Ni₂SiO₄ spinel (pressurized to 5 GPa) was studied in HSE06, where its net magnetic moment equals 0.6 μB/atom.
VTiNbS6 in Cm (-2.25% uniaxial strain along [010]) was studied in LDA, where its net magnetic moment equals 0.0 μB/atom.
the Fe-Cd compound Fe₅Cd in Cmmm was studied in PBEsol, where its net magnetic moment equals 2.0 μB/atom.
Within B1WC, the cesium sodium chromium fluoride Cs₂NaCrF₆ in Fm-3m is found to have a net magnetic moment of 0.3 μB/atom.
Within HLE16, CuGeF4 in C2/c is found to have a net magnetic moment of 0.2 μB/atom.
TiNb2Mn3 in P4/mmm (+1.2% uniaxial strain along [001]) was studied in r²SCAN, where its net magnetic moment equals 0.1 μB/atom.
Within PBEsol, the lanthanum manganese indium boride LaMn₂In₂B in P4/mmm (lattice fixed to that of LaRu₂In₂B) is found to have a net magnetic moment of 0.7 μB/atom.
the cesium vanadium chloride CsVCl₃ in P6₃/mmc (ε_biax = +1% in the (0001) plane) was studied in HSE06 (remark: doubtful: the run may have ended in a false, metastable or unconverged electronic or spin state), where its net magnetic moment equals 0.5 μB/atom.
Within r²SCAN+rVV10, C6H23N3NiO7Te in P-1 is found to have a net magnetic moment of 0.0 μB/atom.
Within HSE06, the iron platinum silicide FePtSi in P6₃/mmc is found to have a net magnetic moment of 1.1 μB/atom.
the cesium rhenium chloride CsReCl₆ in R-3m (pressurized to 1 GPa) was studied in PBEsol, where its net magnetic moment equals 0.2 μB/atom.
Within PBEsol, Hf3FeIr2 in P4/mmm (+2.4% biaxial strain in the (001) plane, other dimensions held) (remark: doubtful) is found to have a net magnetic moment of 0.1 μB/atom.
Within PBEsol+SOC, the U-Fe-Ga compound UFeGa in P-62m is found to have a net magnetic moment of 0.1 μB/atom.
Co3PtCu in R3m (at 10 GPa) was studied in mTASK, where its net magnetic moment equals 1.2 μB/atom.
the barium hafnium ruthenium oxide Ba₄Hf₃RuO₁₂ in P4/mmm was studied in r²SCAN, where its net magnetic moment equals 0.1 μB/atom.
Within HSEsol, Co5PbGe in P4/mmm is found to have a net magnetic moment of 1.3 μB/atom.